First-principles data

At the MACE-MPA-0 (machine-learned potential) level, the (010) surface of CoWP (space group Pnma) (7.4 Å film) shows a specific surface energy of 2.28 J/m².
According to PET-OMat-S (machine-learned potential), the (110) surface of fluorite-type CoSi2 (space group Fm-3m) (11.3 Å film) has a specific surface energy of 1.64 J/m².
At the PBEsol level, the (10-10) face of Pb$_3$SeTe$_2$ (space group P-3m1) (slab thickness = 3.9 Å) shows a specific surface energy of 0.54 J/m².
According to MACE-MPA-0 (machine-learned potential), the (100) face of Fe-Co-Ni compound Fe$_3$Co$_2$Ni (space group Cmmm) (slab thickness = 7.8 Å) has a specific surface energy of 2.30 J/m².
According to MACE-MPA-0 (machine-learned potential), the (11-20) face of In$_3$NPAs (space group P3m1) (slab thickness = 6.1 Å) has a specific surface energy of 0.45 J/m².
At the LDA level, the (001) face of argutite (GeO$_2$) (slab thickness = 5.8 Å) (remark: doubtful: it includes the strain energy of another functional's geometry) shows a specific surface energy of 1.67 J/m².
According to PET-OMAD-S (machine-learned potential), the (11-20) face of GeSi$_2$C$_2$Sn (space group P3m1) (slab thickness = 3.5 Å) has a specific surface energy of 0.87 J/m².
At the PBEsol level, the (10-10) face of Rh-Co compound RhCo$_2$ (space group P-3m1) (slab thickness = 4.5 Å) (remark: doubtful: it includes the strain energy of another functional's geometry) shows a specific surface energy of 2.94 J/m².
According to PBEsol, the (100) face of ordered Ta$_{0.5}$Nb$_{0.5}$N (space group Imm2) (slab thickness = 4.4 Å) has a specific surface energy of 3.37 J/m².
According to PBEsol, the (110) face of Cu-Al compound CuAl$_7$ (space group Pmmm) (slab thickness = 11.4 Å) has a specific surface energy of 0.94 J/m².
According to PET-OMat-S (machine-learned potential), the (110) face of niobium molybdenum chromium nitride (NbMoCr$_2$N$_2$) (space group P4mm) (slab thickness = 8.5 Å) has a specific surface energy of 1.57 J/m².
According to LDA, the (100) face of K-Zn-Bi compound KZnBi (space group P4/nmm) (slab thickness = 7.1 Å) (remark: doubtful: it includes the strain energy of another functional's geometry) has a specific surface energy of 0.38 J/m².
At the r2SCAN level, the (101) face of Pd-Pb compound PdPb$_2$ (space group I4/mcm) (slab thickness = 11.1 Å) (remark: doubtful: it includes the strain energy of another functional's geometry) shows a specific surface energy of 0.52 J/m².
At the LDA level, the (010) face of orthorhombic NiGe (space group Pnma) (slab thickness = 5.2 Å) (remark: doubtful: it includes the strain energy of another functional's geometry) shows a specific surface energy of 1.74 J/m².
According to PBEsol+D3(BJ), the (111) surface of Au (space group Fm-3m) (7.1 Å film) (remark: doubtful: it includes the strain energy of another functional's geometry) has a specific surface energy of 1.71 J/m². In experiments on Au (fcc, Fm-3m), the mean surface energy is 1.4 J/m² (solid surface tension).
At the PET-OMat-S (machine-learned potential) level, the (100) surface of CrGeTe2 (space group Pnnm) (13.6 Å film) shows a specific surface energy of 0.24 J/m².